First-principles data

ScAlO3, (010) slab, around 8 Å in thickness, indices relative to the ordered structure's axes, outermost Sc exchanged for In by HISS+SOC → E_vac − E_VBM 7.09 eV
Th2N2Se (P-3m1, trigonal), (11-20)-oriented surface, 6.0 Å thick by mBEEF → E_vac − E_VBM 4.22 eV
K2MgGeS4 (I-42m, tetragonal), (1 0 0)-oriented surface, 7.6 Å thick by mBEEF → E_vac − E_VBM 6.72 eV
CaGe2As2 (R-3m, rhombohedral), 2D slab, 2 layers thick by r2SCAN+rVV10 → E_vac − E_VBM 3.99 eV
gamma-H4NBr (P4/nmm, tetragonal), 2D slab, 2 layers thick by r2SCAN+D3(BJ) → E_vac − E_VBM 7.51 eV
Ga5PAs4 (I-4m2, tetragonal), (1 0 0)-oriented surface, 7.9 Å thick by SCAN+rVV10 → E_vac − E_VBM 5.22 eV
Pb5SSe3Te (I4mm, tetragonal), (1 0 0)-oriented surface, 8.7 Å thick by PBEsol → E_vac − E_VBM 4.59 eV
CdHg2SeTe2 (Imm2, orthorhombic), (1 0 0)-oriented surface, 11.3 Å thick by PBEsol → E_vac − E_VBM 5.03 eV
Be2CdSe3 (Fdd2), (010) surface, 11.6 Å film by HSEsol → E_vac − E_VBM 6.27 eV
SrCaNI (R-3m, rhombohedral), (11-20)-oriented surface, 7.7 Å thick by PBEsol+D3(BJ) → E_vac − E_VBM 3.18 eV
YHOS (P21/m), (010) surface, 9.7 Å film by LDA → E_vac − E_VBM 5.09 eV
Bi4Sb2S2Te7, 2D slab by r²SCAN (remark: doubtful) → E_vac − E_VBM 5.60 eV